Simulation summary

Mn-substituted 4H-SiC (P63mc, 6.25% of C atoms replaced, dopant density 3.0×10²¹ cm⁻³) (periodic array of neutral dopants, hexagonal site beside 4 Si, at the undoped r2SCAN lattice, site symmetry m, no SOC) was studied in TASK on r2SCAN geometries (remark: not checked against measurements; another form is close in energy, and other methods may prefer it), where its calculated mean energy of the third-lowest minority-spin impurity band in the gap (above the valence band edge) equals 1.32 eV, its calculated bottom of the third-lowest minority-spin impurity band in the gap (above the valence band edge) equals 1.05 eV, its calculated top of the third-lowest minority-spin impurity band in the gap (above the valence band edge) equals 1.58 eV, its filling of the third-lowest minority-spin impurity band in the gap equals 100 %, its share on Mn of the third-lowest minority-spin impurity band in the gap equals 63 % and its share on Mn's neighbors of the third-lowest minority-spin impurity band in the gap equals 16 %.